r2SCAN meta-GGA gives the Ba-Mg-Al compound BaMg6Al2 [P4/mmm, No. 123] a DOS near EF (about ±0.2 eV) of 0.374 states/eV per atom. TASK predicts that NbTi3Sb2P2 [P3m1, No. 156] (+3% [0001] uniaxial strain, lateral dimensions fixed) has a DOS near EF (about ±0.2 eV) of 0.414 states/eV per atom. rMS-RPBEl gives ScPtZn [Cmcm] a DOS near EF (about ±0.2 eV) of 0.483 states/eV per atom. DFT (PBEsol) gives the Ta-Pt-Cu compound TaPt2Cu [I4/mmm, No. 139] a DOS near EF (about ±0.2 eV) of 0.381 states/eV per atom, a Fermi-surface average of vF of 3.275 10⁵ m/s, a shear modulus (VRH average) of 99.44 GPa, a VRH-averaged elastic modulus E of 265.2 GPa, a C11 of 331.7 GPa and a C12 of 247.1 GPa. AM05 predicts that AgInSn [P63mc] has a DOS near EF (about ±0.2 eV) of 0.442 states/eV per atom. MS-B86bl predicts that Nb3VSi2C2 [P3m1] has a DOS near EF (about ±0.2 eV) of 0.366 states/eV per atom. LAK predicts that VTaCB [P-6m2, No. 187] has a DOS near EF (about ±0.2 eV) of 0.321 states/eV per atom and a Fermi-surface average of vF of 4.447 10⁵ m/s. N12 gives hafnium titanium tungsten carbide (HfTiWC2) [R3m, No. 160] a DOS near EF (about ±0.2 eV) of 0.342 states/eV per atom. PBEsol+SOC predicts that Fe6ZnGe [P4/mmm] (+1.6% biaxial strain in the (001) plane) has a DOS near EF (about ±0.2 eV) of 0.514 states/eV per atom, a maximum spin magnetic moment on a single atom of 2.463 Bohr magnetons and a largest orbital moment magnitude on any atom of 0.064 Bohr magnetons. rev-vdW-DF2 gives iron rhodium germanide (FeRh4Ge3) [P4/mmm, No. 123] (constrained to the FeCo4Ge3 lattice) a DOS near EF (about ±0.2 eV) of 0.813 states/eV per atom, a spin polarisation near the Fermi level of -34.77 % and a maximum spin magnetic moment on a single atom of 2.653 Bohr magnetons. r2SCAN meta-GGA gives the Mo-Rh compound MoRh2 [Cmcm, No. 63] a DOS near EF (about ±0.2 eV) of 0.701 states/eV per atom. DFT (PBEsol) predicts that hafnium mercury selenide (HfHgSe2) [R-3m, No. 166] (constrained to the HfHgS2 lattice) has a DOS near EF (about ±0.2 eV) of 0.176 states/eV per atom and a Fermi-surface average of vF of 3.688 10⁵ m/s. DFT-LDA gives niobium manganese silicide (Nb2Mn3Si) [R-3m, No. 166] a DOS near EF (about ±0.2 eV) of 1.193 states/eV per atom, a spin polarisation near the Fermi level of 44.55 % and a maximum spin magnetic moment on a single atom of 0.873 Bohr magnetons. AM05 gives molybdenum aluminum carbide (Mo2AlC) [P6_3/mmc, No. 194] (constrained to the Ta2AlC lattice) a DOS near EF (about ±0.2 eV) of 0.599 states/eV per atom. r2SCAN meta-GGA gives NiAs-type ScTe (uniaxial strain ε = +3% along [11-20]) a DOS near EF (about ±0.2 eV) of 0.792 states/eV per atom. HSE06 hybrid DFT predicts that the Ta-Al-Cu compound TaAl2Cu [P4/mmm, No. 123] has a DOS near EF (about ±0.2 eV) of 0.199 states/eV per atom and a Fermi-surface average of vF of 7.893 10⁵ m/s. DFT (PBEsol) predicts that B20 NiSi (-2% (001) biaxial strain) has a DOS near EF (about ±0.2 eV) of 0.314 states/eV per atom, a strain-induced change in total energy of 4.601 meV per atom and a mean in-plane stress σ∥ (positive = tensile) of -2.750 GPa. HSE06 hybrid DFT predicts that GeSi7C2 [R3m, No. 160] (at 4 GPa) has a DOS near EF (about ±0.2 eV) of 0.051 states/eV per atom. DFT (PBEsol) gives the Sc-Mg-Y compound ScMg6Y [P4/mmm, No. 123] a DOS near EF (about ±0.2 eV) of 0.944 states/eV per atom. DFT (PBEsol) predicts that Ag3Cd [Pm-3m] has a DOS near EF (about ±0.2 eV) of 0.266 states/eV per atom and a Fermi-surface average of vF of 12.79 10⁵ m/s. HSE06 hybrid DFT gives TiNbCN [P-3m1, No. 164] (constrained to the TiMoCN lattice) a DOS near EF (about ±0.2 eV) of 0.268 states/eV per atom. r2SCAN meta-GGA gives the Cr-Rh compound CrRh2 [Cmcm, No. 63] a DOS near EF (about ±0.2 eV) of 0.851 states/eV per atom. LDA (VWN) gives scandium indium sulfide (Sc2InS) [R-3m, No. 166] a DOS near EF (about ±0.2 eV) of 0.521 states/eV per atom and a Fermi-surface average of vF of 4.071 10⁵ m/s. r2SCAN meta-GGA gives lutetium zirconium titanium phosphide (LuZrTi2P2) [I4mm, No. 107] (-1.5% (001) biaxial strain) a DOS near EF (about ±0.2 eV) of 0.629 states/eV per atom, a strain-induced change in total energy of 7.210 meV per atom and a mean in-plane stress σ∥ (positive = tensile) of -4.663 GPa.